DFT results

Calculations on Y2Hf2Ru3Ir (I4mm, No. 107) with MACE-MPA-0 (machine-learned potential) yield a compression modulus of 159 GPa. With HSE06, we obtain for CsKRbLaI6 (R3, No. 146) a highest Γ-point phonon frequency of the simulation cell of 130.2 cm^-1 and an enthalpy of mixing ΔH_mix from the R3 end members CsRb2LaI6 and CsK2LaI6 of -1.390 meV/atom. With PBEsol, we obtain for Cd4Hg2Se2TeS3 (C2) (at 4 GPa) (remark: without LO-TO splitting) a highest optical phonon frequency at Γ of 302 cm^-1. With SG4, we obtain for Au2CuSn (R3m, No. 160) ((10-10) plane strained biaxially by -1.5%, remaining dimensions unchanged) a theoretical energy gap of 0.00 eV. With LDA, we obtain for BaLaTe2 (R-3m) a heat of formation of -1.69 eV per atom. With r2SCAN, we obtain for Zn5SeTe4 (I-4, No. 82) a theoretical minimum direct energy gap of 1.747 eV. With PBEsol+D3, we obtain for Al2In2SnO8 (C2/m, No. 12) an enthalpy of mixing ΔH_mix from the C2/m end members In4SnO8 and Al4SnO8 of 8.581 meV/atom. Calculations on Cd5S3Te2 (R3m, No. 160) with r2SCAN yield a ρ of 5.220 g cm⁻³, an average distance from each atom to its closest neighbor of 2.619 Å, a lattice constant a of 4.344 Å, a c lattice constant of 53.35 Å and a mean bond length between the Cd site and its 4 nearest neighbours of 2.669 Å.